Relaxed structures from a DFT study of C substituting for Si at the coincidence interface of C54 TiSi2(001) with N-terminated TiN(111)

They can include metastable forms and reference structures, such as a clean host or a free molecule. Learned potentials proposed many of the starting structures, and made any amorphous part.

A periodic cell (CN76Si79Ti97), relaxed in r2SCAN with the first 59 atoms held:
253
Lattice="11.873 4.1324 0 2.3153 12.3972 0 0.3063 0.0938 21.0042" pbc="T T T"
Ti 1.578 0.713 17.341
Ti 7.681 5.336 17.333
Ti 9.275 7.725 17.336
Ti 6.421 7.929 17.324
Ti 3.5 8.15 17.324
Ti 5.175 10.5 17.3
Ti 6.746 12.921 17.267
Ti 6.043 2.951 17.36
Ti 3.167 3.127 17.389
Ti 10.599 5.1 17.385
Ti 4.798 5.538 17.368
Ti 1.856 5.755 17.435
Ti 12.162 7.48 17.368
Ti 10.864 10.109 17.398
Ti 7.993 10.312 17.367
Ti 2.295 10.737 17.427
Ti 12.488 12.507 17.434
Ti 9.603 12.75 17.401
Ti 11.27 15.127 17.386
N 4.554 2.164 18.408
N 10.671 6.753 18.432
N 7.794 7.007 18.414
N 2.052 7.411 18.446
N 1.678 2.338 18.463
N 6.182 4.607 18.523
N 6.521 9.55 18.486
N 5.36 12.186 18.52
N 9.073 4.479 18.644
N 9.327 9.389 18.632
N 3.772 9.729 18.599
N 10.901 11.841 18.568
N 8.017 12.063 18.587
N 9.78 14.42 18.577
N 14.333 16.489 18.624
N 12.162 9.112 18.674
N 12.675 14.261 18.685
N 3.288 4.793 19.037
N 4.884 7.175 19.005
Ti 4.228 11.303 19.947
Si 6.691 12.444 19.869
Si 4.202 8.616 19.964
Ti 9.151 11.1 19.983
Si 9.044 5.598 20.117
Ti 6.818 7.095 20.14
Ti 11.35 15.359 20.13
Si 1.913 1.937 20.195
Ti 4.386 2.995 20.168
Si 6.701 4.378 20.225
Si 4.327 5.831 20.167
Ti 11.506 7.205 20.189
Si 9.211 8.439 20.199
Si 6.61 9.917 20.213
Si 9.079 14.273 20.209
Si 11.72 4.642 20.271
Ti 1.909 7.104 20.342
Si 11.635 9.757 20.302
Si 11.436 12.152 20.262
Si 13.279 13.705 20.264
Si 2.072 4.324 20.4
Ti 2.781 9.041 1.204
Si 7.545 11.798 1.226
Ti 5.23 13.23 1.178
Ti 9.967 4.929 1.29
Ti 5.217 4.97 1.308
Si 5.181 7.689 1.308
Ti 7.576 9.042 1.254
Si 5.198 10.551 1.274
Si 2.746 11.757 1.278
Ti 9.927 13.179 1.277
Si 12.333 14.66 1.339
Si 0.548 2.244 1.42
Si 5.266 2.222 1.401
Si 7.538 3.528 1.373
Si 2.874 3.563 1.404
Si 2.915 6.306 1.368
Si 7.674 6.338 1.376
Si 9.93 7.632 1.392
Si 9.966 10.413 1.353
Ti 12.384 9.066 1.462
Si 12.268 11.738 1.506
Ti 5.202 9.088 3.406
Si 2.874 10.454 3.429
Si 7.619 10.463 3.367
Si 5.135 11.836 3.37
Ti 0.478 0.777 3.457
Si 2.889 2.172 3.459
Si 5.163 3.53 3.497
Si 9.888 3.546 3.491
Ti 2.823 4.942 3.519
Ti 7.569 4.933 3.525
Si 9.985 6.323 3.496
Si 5.236 6.368 3.49
Si 2.79 7.671 3.453
Si 7.563 7.652 3.472
Ti 9.969 9.042 3.509
Si 9.935 11.771 3.494
Ti 7.539 13.181 3.476
Ti 12.292 13.23 3.486
Si 9.935 14.599 3.498
Si 12.286 7.65 3.55
Si 12.371 10.477 3.582
Si 6.423 8.399 5.545
Si 1.78 8.574 5.524
Ti 6.396 11.147 5.479
Si 4.055 12.497 5.547
Ti 1.612 2.801 5.632
Si 4.011 4.218 5.649
Si 11.105 5.46 5.568
Si 6.285 5.572 5.649
Si 4.005 9.734 5.582
Si 8.737 9.784 5.566
Si 8.786 12.526 5.621
Ti 13.493 15.255 5.609
Si 3.938 1.455 5.662
Ti 6.353 2.865 5.719
Si 8.79 4.25 5.654
Si 1.55 5.467 5.652
Ti 3.981 7.029 5.692
Ti 8.795 6.98 5.694
Si 11.176 8.473 5.677
Ti 11.157 11.082 5.74
Si 11.081 13.853 5.657
Si 11.079 6.845 7.512
Si 1.753 7.225 7.461
Si 6.259 9.784 7.587
Si 11.231 4.162 7.733
Si 8.328 8.546 7.655
Ti 3.997 11.184 7.685
Si 4.636 3.011 7.834
Si 3.655 5.554 7.755
Ti 6.282 7.014 7.811
Ti 8.695 11.06 7.762
Si 6.406 12.204 7.818
Si 11.022 12.592 7.776
Si 8.784 13.745 7.84
Ti 11.093 15.255 7.824
Si 2.329 1.496 7.871
Si 1.641 3.937 7.885
Si 6.615 4.415 7.896
Si 8.736 5.539 7.878
Si 13.391 14.03 7.859
Si 4.286 8.491 7.99
Si 11.448 10.239 8.306
Si 9.643 9.254 9.511
Si 8.057 7.053 9.569
C 5.432 7.384 9.602
Si 3.178 9.748 9.561
Ti 1.861 5.767 9.821
Ti 4.933 5.387 9.919
Si 3.904 12.286 9.938
Ti 12.571 12.526 9.89
Ti 6.109 2.855 10.022
Ti 3.149 3.018 9.97
Ti 10.48 5.107 9.958
Ti 12.075 7.579 9.975
Si 7.456 10.795 9.955
Ti 9.688 12.626 10.003
Si 11.335 15.132 10.273
N 5.057 7.251 10.875
N 12.021 4.2 11.027
N 3.316 4.797 11.019
N 4.574 2.2 11.127
N 1.647 2.465 11.147
N 10.691 6.732 11.137
N 2.015 7.406 11.074
N 12.323 9.141 11.145
N 6.631 9.724 11.081
N 8.146 11.959 11.138
N 9.119 4.282 11.203
N 6.221 4.534 11.152
N 7.847 6.989 11.247
N 9.427 9.394 11.231
N 3.615 9.796 11.23
N 11.04 11.819 11.19
N 5.148 12.232 11.182
N 12.554 14.191 11.202
N 9.849 14.374 11.168
Ti 3.373 6.504 12.246
Ti 5.083 8.924 12.237
Ti 3.071 1.511 12.322
Ti 9.247 6.029 12.343
Ti 6.323 6.222 12.327
Ti 10.821 8.408 12.349
Ti 7.92 8.682 12.337
Ti 2.121 9.034 12.337
Ti 12.357 10.806 12.303
Ti 7.538 3.68 12.406
Ti 4.662 3.908 12.394
Ti 1.866 4.126 12.361
Ti 12.132 5.853 12.365
Ti 9.566 11.042 12.397
Ti 6.585 11.34 12.351
Ti 3.731 11.474 12.424
Ti 8.206 13.665 12.352
Ti 11.11 13.424 12.481
Ti 12.837 15.8 12.455
N 6.405 7.931 13.548
N 3.539 8.132 13.546
N 1.568 0.76 13.64
N 6.06 2.936 13.625
N 3.176 3.157 13.635
N 10.597 5.098 13.621
N 7.697 5.323 13.616
N 4.791 5.558 13.586
N 1.927 5.78 13.599
N 12.199 7.513 13.621
N 9.304 7.71 13.608
N 10.915 10.094 13.646
N 8.025 10.329 13.6
N 5.146 10.528 13.579
N 12.519 12.477 13.64
N 9.622 12.715 13.65
N 6.746 12.96 13.623
N 2.271 10.711 13.653
N 11.283 15.112 13.673
Ti 4.564 2.231 14.85
Ti 7.774 6.982 14.833
Ti 4.916 7.197 14.811
Ti 6.52 9.583 14.829
Ti 3.645 9.799 14.835
Ti 5.249 12.191 14.832
Ti 1.676 2.437 14.883
Ti 11.932 4.148 14.916
Ti 9.078 4.375 14.882
Ti 6.175 4.604 14.901
Ti 3.315 4.834 14.881
Ti 10.671 6.757 14.873
Ti 2.037 7.4 14.906
Ti 12.297 9.167 14.882
Ti 9.411 9.384 14.874
Ti 11.031 11.769 14.935
Ti 8.154 11.978 14.854
Ti 12.665 14.158 14.911
Ti 9.776 14.391 14.892
N 6.644 11.247 16.049
N 3.06 1.489 16.079
N 7.571 3.655 16.121
N 4.667 3.888 16.129
N 1.804 4.102 16.134
N 12.071 5.817 16.116
N 9.184 6.046 16.117
N 6.271 6.257 16.102
N 3.407 6.472 16.139
N 10.795 8.454 16.11
N 7.892 8.652 16.077
N 5.026 8.843 16.063
N 2.142 9.074 16.147
N 9.504 11.057 16.146
N 3.773 11.454 16.116
N 8.261 13.676 16.087
N 12.403 10.827 16.168
N 11.135 13.45 16.157
N 12.771 15.819 16.154

A periodic cell (CN76Si79Ti97), relaxed in r2SCAN with the first 59 atoms held:
253
Lattice="11.873 4.1324 0 2.3153 12.3972 0 0.3063 0.0938 21.0042" pbc="T T T"
Ti 1.578 0.713 17.341
Ti 7.681 5.336 17.333
Ti 9.275 7.725 17.336
Ti 6.421 7.929 17.324
Ti 3.5 8.15 17.324
Ti 5.175 10.5 17.3
Ti 6.746 12.921 17.267
Ti 6.043 2.951 17.36
Ti 3.167 3.127 17.389
Ti 10.599 5.1 17.385
Ti 4.798 5.538 17.368
Ti 1.856 5.755 17.435
Ti 12.162 7.48 17.368
Ti 10.864 10.109 17.398
Ti 7.993 10.312 17.367
Ti 2.295 10.737 17.427
Ti 12.488 12.507 17.434
Ti 9.603 12.75 17.401
Ti 11.27 15.127 17.386
N 4.554 2.164 18.408
N 10.671 6.753 18.432
N 7.794 7.007 18.414
N 2.052 7.411 18.446
N 1.678 2.338 18.463
N 6.182 4.607 18.523
N 6.521 9.55 18.486
N 5.36 12.186 18.52
N 9.073 4.479 18.644
N 9.327 9.389 18.632
N 3.772 9.729 18.599
N 10.901 11.841 18.568
N 8.017 12.063 18.587
N 9.78 14.42 18.577
N 14.333 16.489 18.624
N 12.162 9.112 18.674
N 12.675 14.261 18.685
N 3.288 4.793 19.037
N 4.884 7.175 19.005
Ti 4.228 11.303 19.947
Si 6.691 12.444 19.869
Si 4.202 8.616 19.964
Ti 9.151 11.1 19.983
Si 9.044 5.598 20.117
Ti 6.818 7.095 20.14
Ti 11.35 15.359 20.13
Si 1.913 1.937 20.195
Ti 4.386 2.995 20.168
Si 6.701 4.378 20.225
Si 4.327 5.831 20.167
Ti 11.506 7.205 20.189
Si 9.211 8.439 20.199
Si 6.61 9.917 20.213
Si 9.079 14.273 20.209
Si 11.72 4.642 20.271
Ti 1.909 7.104 20.342
Si 11.635 9.757 20.302
Si 11.436 12.152 20.262
Si 13.279 13.705 20.264
Si 2.072 4.324 20.4
Ti 2.791 9.04 1.207
Ti 7.581 9.037 1.249
Si 7.559 11.795 1.218
Ti 5.239 13.229 1.177
Ti 9.942 13.169 1.248
Ti 9.98 4.926 1.288
Ti 5.224 4.975 1.296
Si 5.19 7.685 1.307
Si 9.974 10.406 1.343
Si 5.207 10.553 1.272
Si 2.766 11.764 1.28
Si 12.35 14.66 1.33
Si 0.558 2.239 1.424
Si 5.268 2.214 1.381
Si 7.555 3.528 1.351
Si 2.881 3.558 1.41
Si 2.922 6.303 1.371
Si 7.681 6.335 1.37
Si 9.939 7.622 1.39
Ti 12.393 9.06 1.462
Si 12.282 11.728 1.502
Si 5.208 3.545 3.44
Ti 5.24 9.084 3.398
Si 2.904 10.455 3.422
Si 7.659 10.459 3.354
Si 5.17 11.839 3.372
Si 10.008 14.565 3.416
Ti 0.517 0.78 3.467
Si 2.921 2.152 3.472
Si 9.947 3.534 3.486
Ti 2.858 4.934 3.525
Ti 7.604 4.913 3.506
Si 10.023 6.317 3.495
Si 5.258 6.36 3.49
Si 7.593 7.639 3.465
Si 2.838 7.66 3.471
Ti 10.014 9.034 3.494
Si 9.983 11.764 3.474
Ti 7.58 13.176 3.453
Ti 12.351 13.218 3.472
Si 12.325 7.644 3.56
Si 12.416 10.468 3.581
Ti 6.48 2.807 5.526
Si 6.466 8.397 5.531
Si 1.799 8.55 5.534
Si 4.04 9.746 5.545
Si 8.776 9.756 5.54
Ti 6.454 11.168 5.461
Si 4.091 4.112 5.599
Si 8.846 4.225 5.63
Si 6.318 5.531 5.634
Si 11.134 5.456 5.582
Si 4.142 12.543 5.559
Si 8.85 12.52 5.574
Si 11.122 13.836 5.629
Ti 13.54 15.246 5.618
Si 4.078 1.539 5.716
Ti 1.667 2.806 5.655
Si 1.588 5.457 5.665
Ti 8.809 6.949 5.685
Ti 4.027 6.973 5.747
Si 11.217 8.466 5.675
Ti 11.191 11.071 5.727
Si 1.851 7.162 7.441
Si 10.973 6.829 7.533
Si 6.344 9.799 7.538
Si 8.437 8.517 7.644
Si 6.507 4.187 7.686
Ti 6.373 7.042 7.697
Ti 8.738 11.053 7.708
Ti 4.027 11.196 7.657
Si 10.954 12.628 7.748
Si 11.236 4.131 7.751
Si 3.791 5.23 7.83
Si 6.461 12.306 7.774
Si 8.699 13.813 7.757
Ti 11.106 15.231 7.816
Si 2.336 1.482 7.928
Si 1.628 3.983 7.893
Si 8.598 5.458 7.877
Si 4.291 8.547 7.879
Si 13.429 13.991 7.861
Si 11.475 10.309 8.323
C 4.904 3.948 8.652
Si 9.628 9.357 9.501
Si 8.048 6.993 9.563
Si 3.259 9.78 9.569
Ti 1.852 5.81 9.831
Si 7.403 10.856 9.82
Ti 3.235 3.153 9.929
Ti 10.452 5.12 9.942
Si 5.747 8.218 9.853
Si 3.886 12.313 9.918
Ti 12.541 12.536 9.892
Ti 6.058 2.961 10.027
Ti 12.111 7.573 9.986
Ti 9.638 12.663 9.97
Ti 4.956 5.569 10.084
Si 11.313 15.143 10.274
N 6.539 9.572 10.777
N 12.011 4.214 11.014
N 4.569 2.238 11.106
N 1.668 2.503 11.109
N 3.32 4.865 11.056
N 10.685 6.742 11.123
N 1.985 7.431 11.091
N 12.318 9.153 11.139
N 8.081 11.926 11.089
N 9.833 14.402 11.14
N 9.104 4.291 11.204
N 6.216 4.593 11.192
N 4.987 7.292 11.153
N 9.397 9.382 11.219
N 10.999 11.836 11.16
N 5.131 12.222 11.163
N 12.536 14.198 11.195
N 7.833 6.985 11.259
N 3.59 9.805 11.268
Ti 3.064 1.516 12.275
Ti 12.132 5.863 12.346
Ti 9.25 6.034 12.344
Ti 3.345 6.536 12.284
Ti 10.817 8.416 12.33
Ti 2.082 9.057 12.342
Ti 12.323 10.821 12.307
Ti 6.556 11.334 12.324
Ti 8.196 13.655 12.327
Ti 7.536 3.69 12.429
Ti 4.659 3.927 12.426
Ti 1.861 4.148 12.374
Ti 6.332 6.238 12.426
Ti 7.924 8.66 12.359
Ti 4.971 8.878 12.406
Ti 9.534 11.045 12.364
Ti 3.71 11.484 12.423
Ti 12.826 15.81 12.447
Ti 11.086 13.432 12.473
N 1.565 0.773 13.626
N 6.051 2.932 13.622
N 3.165 3.158 13.626
N 10.598 5.108 13.615
N 7.707 5.32 13.645
N 4.776 5.568 13.631
N 1.899 5.788 13.619
N 12.19 7.521 13.61
N 9.293 7.716 13.604
N 6.402 7.944 13.605
N 3.502 8.151 13.61
N 10.89 10.1 13.633
N 7.995 10.327 13.572
N 5.128 10.546 13.603
N 12.494 12.483 13.641
N 9.601 12.715 13.632
N 6.725 12.946 13.589
N 2.254 10.725 13.66
N 11.273 15.114 13.669
Ti 4.551 2.228 14.839
Ti 7.766 6.984 14.846
Ti 8.135 11.967 14.825
Ti 5.237 12.204 14.826
Ti 1.669 2.441 14.875
Ti 11.923 4.159 14.913
Ti 9.075 4.377 14.88
Ti 6.173 4.593 14.925
Ti 3.298 4.832 14.899
Ti 10.667 6.766 14.868
Ti 4.91 7.199 14.852
Ti 2.023 7.405 14.911
Ti 12.279 9.169 14.883
Ti 9.393 9.395 14.858
Ti 6.512 9.597 14.851
Ti 3.629 9.833 14.867
Ti 11.01 11.776 14.928
Ti 12.648 14.161 14.909
Ti 9.759 14.387 14.885
N 6.638 11.256 16.05
N 3.056 1.494 16.078
N 7.572 3.648 16.124
N 4.661 3.88 16.127
N 1.793 4.103 16.134
N 12.065 5.824 16.113
N 9.184 6.047 16.12
N 6.269 6.254 16.117
N 3.397 6.472 16.149
N 10.782 8.458 16.109
N 7.888 8.655 16.08
N 5.019 8.849 16.076
N 9.495 11.06 16.144
N 3.767 11.466 16.126
N 8.254 13.671 16.079
N 2.131 9.077 16.152
N 12.391 10.831 16.164
N 11.127 13.451 16.156
N 12.77 15.821 16.156

A slab (CN76Si79Ti97), relaxed in r2SCAN with the first 59 atoms held:
253
Lattice="11.873 4.1324 0 2.3153 12.3972 0 0 0 33.91" pbc="T T F"
Ti 6.746 12.921 12.448
Ti 1.578 0.713 12.522
Ti 6.043 2.951 12.542
Ti 7.681 5.336 12.515
Ti 4.798 5.538 12.549
Ti 12.162 7.48 12.549
Ti 9.275 7.725 12.517
Ti 6.421 7.929 12.505
Ti 3.5 8.15 12.505
Ti 7.993 10.312 12.549
Ti 5.175 10.5 12.481
Ti 3.167 3.127 12.57
Ti 10.599 5.1 12.567
Ti 1.856 5.755 12.616
Ti 10.864 10.109 12.579
Ti 2.295 10.737 12.608
Ti 12.488 12.507 12.615
Ti 9.603 12.75 12.583
Ti 11.27 15.127 12.567
N 4.554 2.164 13.589
N 1.678 2.338 13.645
N 10.671 6.753 13.614
N 7.794 7.007 13.595
N 2.052 7.411 13.627
N 6.182 4.607 13.705
N 6.521 9.55 13.667
N 10.901 11.841 13.749
N 5.36 12.186 13.702
N 9.073 4.479 13.825
N 9.327 9.389 13.814
N 3.772 9.729 13.78
N 8.017 12.063 13.768
N 2.46 12.357 13.805
N 9.78 14.42 13.758
N 12.162 9.112 13.855
N 12.675 14.261 13.866
N 3.288 4.793 14.218
N 4.884 7.175 14.187
Si 6.691 12.444 15.05
Si 4.202 8.616 15.145
Ti 4.228 11.303 15.128
Ti 9.151 11.1 15.164
Ti 4.386 2.995 15.349
Si 9.044 5.598 15.298
Si 4.327 5.831 15.348
Ti 6.818 7.095 15.321
Ti 11.35 15.359 15.311
Si 1.913 1.937 15.376
Si 6.701 4.378 15.406
Ti 11.506 7.205 15.37
Si 9.211 8.439 15.38
Si 6.61 9.917 15.395
Si 11.436 12.152 15.444
Si 13.279 13.705 15.445
Si 9.079 14.273 15.39
Si 11.72 4.642 15.452
Ti 1.909 7.104 15.523
Si 11.635 9.757 15.483
Si 2.072 4.324 15.581
N 0.057 0.026 6.519
N 4.558 2.206 6.512
N 1.672 2.425 6.52
N 9.057 4.37 6.523
N 6.173 4.59 6.523
N 3.288 4.813 6.53
N 10.67 6.77 6.522
N 7.788 6.981 6.512
N 4.901 7.196 6.518
N 2.019 7.417 6.542
N 12.283 9.168 6.538
N 9.409 9.379 6.518
N 6.522 9.592 6.503
N 3.632 9.807 6.517
N 11.026 11.769 6.539
N 8.146 11.99 6.509
N 5.254 12.208 6.5
N 12.634 14.158 6.536
N 9.763 14.379 6.526
Ti 3.053 1.476 7.331
Ti 12.047 5.822 7.35
Ti 9.166 6.039 7.343
Ti 6.284 6.261 7.342
Ti 7.902 8.651 7.332
Ti 5.017 8.867 7.333
Ti 9.516 11.044 7.348
Ti 6.636 11.263 7.317
Ti 3.754 11.476 7.332
Ti 8.251 13.658 7.337
Ti 7.55 3.651 7.351
Ti 4.666 3.869 7.351
Ti 1.787 4.086 7.361
Ti 3.4 6.478 7.363
Ti 10.783 8.431 7.354
Ti 2.137 9.083 7.37
Ti 12.395 10.827 7.383
Ti 11.133 13.433 7.368
Ti 12.748 15.825 7.355
N 1.559 0.751 8.874
N 6.064 2.924 8.876
N 3.172 3.152 8.881
N 10.56 5.099 8.886
N 7.686 5.311 8.88
N 4.786 5.532 8.894
N 1.904 5.752 8.906
N 12.167 7.501 8.886
N 9.288 7.712 8.881
N 6.401 7.917 8.867
N 3.519 8.138 8.885
N 10.9 10.106 8.91
N 8.029 10.32 8.868
N 5.136 10.54 8.857
N 2.256 10.748 8.889
N 12.513 12.495 8.912
N 9.646 12.714 8.892
N 6.759 12.938 8.865
N 11.265 15.103 8.9
Ti 4.561 2.233 10.019
Ti 1.671 2.424 10.042
Ti 9.066 4.371 10.035
Ti 10.677 6.762 10.038
Ti 7.778 6.968 10.024
Ti 4.897 7.192 10.023
Ti 9.405 9.376 10.03
Ti 6.518 9.589 10.017
Ti 3.638 9.8 10.036
Ti 8.145 11.988 10.008
Ti 5.249 12.2 9.985
Ti 9.764 14.391 10.037
Ti 6.174 4.596 10.071
Ti 3.294 4.815 10.069
Ti 2.022 7.402 10.095
Ti 12.288 9.165 10.065
Ti 11.026 11.773 10.091
Ti 2.378 12.409 10.06
Ti 12.651 14.153 10.068
N 6.644 11.252 11.228
N 3.058 1.486 11.259
N 7.57 3.651 11.299
N 4.665 3.881 11.309
N 1.794 4.089 11.32
N 12.067 5.813 11.29
N 9.186 6.041 11.294
N 6.273 6.252 11.291
N 3.397 6.466 11.327
N 10.784 8.451 11.298
N 7.893 8.652 11.267
N 5.026 8.847 11.256
N 2.134 9.08 11.327
N 9.498 11.059 11.322
N 3.772 11.46 11.295
N 11.13 13.45 11.332
N 8.259 13.67 11.264
N 12.772 15.82 11.328
N 12.388 10.828 11.353
Ti 3.102 9.149 17.358
Ti 7.897 9.168 17.445
Si 3.081 11.874 17.444
Si 7.859 11.9 17.439
Ti 5.545 13.333 17.422
Ti 10.287 5.047 17.452
Ti 5.529 5.07 17.504
Si 3.23 6.404 17.524
Si 7.99 6.454 17.547
Si 5.507 7.81 17.473
Si 10.284 10.529 17.54
Si 5.534 10.68 17.481
Ti 10.239 13.293 17.463
Si 12.647 14.777 17.502
Si 0.863 2.345 17.605
Si 5.585 2.332 17.597
Si 3.189 3.641 17.589
Si 7.853 3.642 17.553
Si 10.26 7.752 17.573
Ti 12.716 9.174 17.659
Si 12.578 11.841 17.684
Si 3.195 10.561 19.529
Ti 0.839 0.859 19.638
Si 10.199 3.671 19.617
Si 3.186 7.777 19.573
Si 7.889 7.784 19.622
Ti 5.534 9.188 19.58
Si 7.907 10.595 19.625
Ti 12.603 13.355 19.64
Si 3.225 2.281 19.739
Si 0.833 3.584 19.731
Si 5.471 3.635 19.711
Ti 3.196 5.054 19.656
Ti 7.901 5.057 19.7
Si 10.355 6.418 19.653
Si 5.546 6.5 19.665
Ti 10.285 9.175 19.684
Si 5.472 11.914 19.68
Si 10.227 11.894 19.67
Ti 7.87 13.291 19.68
Si 10.232 14.727 19.682
Si 12.746 10.598 19.769
Si 2.137 8.651 21.56
Si 11.437 5.49 21.705
Si 6.778 8.517 21.716
Si 11.608 8.654 21.707
Si 4.313 9.969 21.669
Ti 13.788 15.347 21.682
Si 9.133 4.392 21.826
Si 2.043 5.504 21.842
Si 6.653 5.817 21.806
Ti 9.128 7.122 21.776
Si 9.057 9.872 21.822
Si 9.088 12.616 21.834
Si 6.552 13.752 21.833
Si 11.399 14.039 21.828
Ti 6.684 3.019 21.918
Si 4.354 4.575 21.885
Ti 4.316 7.187 21.928
Ti 6.688 11.159 21.936
Ti 11.527 11.275 21.879
Si 4.276 12.511 21.898
Ti 1.975 2.891 21.963
Si 11.389 7.072 23.427
Si 1.895 7.266 23.45
Si 4.287 2.913 23.582
Si 2.202 9.821 23.75
Si 5.296 9.401 23.771
Si 6.862 4.724 23.869
Si 9.108 5.708 23.92
Si 9.389 8.571 23.881
Ti 9.588 11.215 23.948
Si 9.367 13.808 23.889
Ti 6.921 7.329 23.974
Si 11.819 9.715 23.993
Si 11.711 12.854 24.015
Ti 11.478 15.439 24.018
Si 14.108 16.328 24.085
Ti 5.406 12.947 24.224
Ti 2.948 5.107 24.259
Si 7.083 10.922 24.549
Si 1.727 2.894 24.581
Ti 3.566 8.082 25.189
Si 5.212 5.772 25.435
Si 3.846 10.739 25.414
Ti 6.022 3.084 25.466
Si 7.814 12.947 25.652
Ti 11.269 7.848 25.829
Si 1.081 0.987 25.881
Si 8.533 8.153 26.024
Ti 13.075 14.365 26.026
Ti 10.414 4.932 26.077
Ti 7.773 5.591 26.088
Ti 10.386 13.005 26.138
Si 11.051 10.408 26.267
Si 12.922 11.916 26.284
Si 8.622 10.681 26.437
C 9.637 6.717 26.482
Si 8.517 3.169 26.622
